Calculations on a free-standing (010) film of 6 cation layers cut from antipolar orthorhombic (Pbca) HfO2 (indexed on a 10.0 × 5.2 × 5.0 Å cell, with 2 HF taken up on each face per 50 Å² cell) with r2SCAN+rVV10 (remark: not checked against measurements) yield an effective coordination number in cation layer 1 (counted from the surface, mean of both faces) of 6.2, an effective coordination number in cation layer 2 (counted from the surface, mean of both faces) of 6.9 and an effective coordination number in cation layer 3 (counted from the surface, mean of both faces) of 6.9.